A (111) slab of vacancy-ordered double perovskite Rb2HfCl6 (space group No. 225) (5.8 Å film) was studied in HSE, where its E_surf equals 0.05 J/m^2.
Within PET-OMat-S (machine-learned potential), the (100) surface of MgLaRhGe2 (space group I-4m2) (12.5 Å film) is found to have an E_surf of 1.11 J/m^2.
A (11-20) slab of SrLaAg2Ge2 (space group No. 164) (6.8 Å film) was studied in r2SCAN+SOC (remark: doubtful: it includes the strain energy of another functional's geometry), where its E_surf equals 1.09 J/m^2.
A (11-20) slab of GaAl3BAs5 (space group No. 160) (7.8 Å film) was studied in PET-OMAD-S+D3(BJ) (machine-learned potential), where its E_surf equals 0.90 J/m^2.
Within HSE, a (010) slab of Ag2Nb3Se6Te (space group No. 38) (15.2 Å film) (remark: doubtful: it includes the strain energy of another functional's geometry) is found to have an E_surf of 0.78 J/m^2.
Within PET-OMat-S (machine-learned potential), the (100) surface of PtCu3 (space group I4/mmm) (7.4 Å film) is found to have an E_surf of 1.71 J/m^2.
A (110) slab of Nb3W4Mo (space group No. 99) (6.7 Å film) was studied in HSEsol (remark: doubtful: it includes the strain energy of another functional's geometry), where its E_surf equals 3.48 J/m^2.
A (110) slab of W3MoCr2 (space group No. 123) (8.6 Å film) was studied in PET-OMat-S (machine-learned potential), where its E_surf equals 3.05 J/m^2.
A (100) slab of RbNbAsO5Cl (space group No. 129) (10.0 Å film) was studied in MACE-MPA-0 (machine-learned potential), where its E_surf equals 0.38 J/m^2.
Within r²SCAN, a (110) slab of BaSrSi (space group No. 216) (10.9 Å film) is found to have an E_surf of 0.54 J/m^2.
A (110) slab of Pd4P (space group No. 88) (5.4 Å film) was studied in r2SCAN+rVV10, where its E_surf equals 1.68 J/m^2.
Within r²SCAN, a (010) slab of Pb2SSe (space group No. 69) (15.0 Å film) is found to have an E_surf of 0.24 J/m^2.
A (001) slab of TiTaMo2 (space group No. 63) (9.0 Å film) was studied in WC (remark: doubtful: it includes the strain energy of another functional's geometry), where its E_surf equals 2.68 J/m^2.
A (100) slab of ZrTiGe2O8 (space group No. 35) (9.6 Å film) was studied in DFT-LDA (remark: doubtful: it includes the strain energy of another functional's geometry), where its E_surf equals 1.24 J/m^2.
Within HSE, a (101) slab of CuSn4 (space group No. 125) (6.4 Å film) (remark: doubtful: it includes the strain energy of another functional's geometry) is found to have an E_surf of 0.44 J/m^2.
Within r²SCAN, a (10-11) slab of LaYO3 (space group No. 191) (12.1 Å film) is found to have an E_surf of 0.78 J/m^2.
A (11-20) slab of ScO (space group No. 166) (8.2 Å film) was studied in WC (remark: doubtful: it includes the strain energy of another functional's geometry), where its E_surf equals 1.32 J/m^2.
Within GGA-PBEsol, a (11-20) slab of Ti4CuAl3 (space group No. 160) (4.3 Å film) is found to have an E_surf of 1.74 J/m^2.
Within HSE, a (110) slab of HfMoO4 (space group No. 141) (5.3 Å film) is found to have an E_surf of 1.80 J/m^2.
A (110) slab of NbAlC (space group No. 129) (4.4 Å film) was studied in HSE (remark: doubtful: it includes the strain energy of another functional's geometry), where its E_surf equals 1.36 J/m^2.
Within DFT-LDA, a (11-20) slab of ZrFeSb (space group No. 186) (10.8 Å film) (remark: doubtful: it includes the strain energy of another functional's geometry) is found to have an E_surf of 1.96 J/m^2.
A (100) slab of BaPtIn3 (space group No. 107) (7.1 Å film) was studied in r²SCAN, where its E_surf equals 0.75 J/m^2.
The (100) surface of MgSc2Au2 (space group P4/mbm) (15.3 Å film) was studied in PET-OMat-S (machine-learned potential), where its E_surf equals 1.33 J/m^2.
Within optB88-vdW, a (11-20) slab of AuCu2Sn3 (space group No. 148) (7.3 Å film) (remark: doubtful: it includes the strain energy of another functional's geometry) is found to have an E_surf of 1.03 J/m^2.